DFT results

1. Mg2AgAlTe4 in I-42m, No. 121: vdW-DF3-opt2 formation energy -0.6 eV atom⁻¹
2. Na2H4InO4Cl in P4/nmm, No. 129: r²SCAN formation energy -1.5 eV atom⁻¹
3. Y2TiAu6 in P6/mmm: r²SCAN (remark: doubtful: it includes the strain energy of another functional's geometry) formation energy -0.6 eV atom⁻¹
4. C12H16CdN2Se8 in C2/m: HSE06+D3(BJ) (remark: doubtful: it includes the strain energy of another functional's geometry) formation energy 0.1 eV atom⁻¹
5. Y4PtNi3 in I4/mmm, No. 139: r²SCAN formation energy -0.6 eV atom⁻¹
6. Ni6Mn5Fe in C2/m, No. 12: r²SCAN (remark: doubtful: it relaxed to a cell whose proportions differ from the given one's by over 8%) formation energy -0.1 eV atom⁻¹
7. Cu6GaSb in Pmm2, No. 25: PBEsol+D3 (remark: doubtful: it includes the strain energy of another functional's geometry) formation energy 0.0 eV atom⁻¹
8. CeS2 in P4/nmm: LDA (remark: doubtful: it includes the strain energy of another functional's geometry) formation energy -1.9 eV atom⁻¹ [measured: CeS2 (phase not stated): formation enthalpy = -153.9 kcal/mol, or -2.225 eV/atom (298 K)]
9. Ni2AuZn in I4/mmm, No. 139: PET-OMat-S (machine-learned potential) formation energy -0.1 eV atom⁻¹
10. Pb2SnSSe2 in Imm2, No. 44: PET-OMat-S (machine-learned potential) formation energy -0.5 eV atom⁻¹
11. MgAl2SiO6 in R3, No. 146: LAK (remark: doubtful: it includes the strain energy of another functional's geometry) formation energy -3.1 eV atom⁻¹
12. Pd2AuAl in P4/mmm: GGA-PBEsol formation energy -0.6 eV atom⁻¹